According to DFT-r2SCAN, CaFeRhGe2 (I-4m2) has a ΔEf of -0.56 eV/atom.